rhombohedral Cd2Hg6SSeTe6 (R3m) by Stillinger-Weber (force field) -> Debye temperature Θ_D from the average sound velocity 159.4 K
cubic ordered Mo0.25W0.75O3 (Im-3m) by GGA-PBE -> Debye temperature Θ_D from the average sound velocity 611.9 K
tetragonal BaO6SrTiZr (I-4) by MACE-MPA-0+D3(BJ) (machine-learned potential) -> Debye temperature Θ_D from the average sound velocity 526.9 K
Ga2Al2Sb3As (R3m) by GGA-PBE -> Debye temperature Θ_D from the average sound velocity 278.6 K
Ga4PAs2Sb (Cm) by PET-OMAD-S (machine-learned potential) -> Debye temperature Θ_D from the average sound velocity 305.1 K
cubic BiSb3Y4 (Pm-3m) by r²SCAN -> Debye temperature Θ_D from the average sound velocity 263.5 K
tetragonal Al4As2PSb (P-42m) by PET-OMat-S (machine-learned potential) -> Debye temperature Θ_D from the average sound velocity 368.7 K
rhombohedral Lu3O6Y (R3) by MACE-MPA-0+D3(BJ) (machine-learned potential) -> Debye temperature Θ_D from the average sound velocity 412.5 K
monoclinic Si4TaZr3 (Pm) by MACE-MPA-0 (machine-learned potential) -> Debye temperature Θ_D from the average sound velocity 500.5 K
tetragonal AlNbRu2 (P4/mmm) by GGA-PBE -> Debye temperature Θ_D from the average sound velocity 472.5 K
orthorhombic AsBe6BiP2 (Fmm2) by SevenNet-0 (machine-learned potential) -> Debye temperature Θ_D from the average sound velocity 323.5 K
hexagonal Hf3N8Nb4Zr (P-6m2) by PET-MAD-S 1.6 (machine-learned potential) -> Debye temperature Θ_D from the average sound velocity 613.1 K